When Ge3N4 (P3m1) is calculated with r2SCAN, the cell volume per atom is 11.1 Å3/atom. When K$_5$AlO$_4$ (#59) (non-spin-polarized) is calculated with r2SCAN, the E$_{form}$ is -1.83 eV atom⁻¹.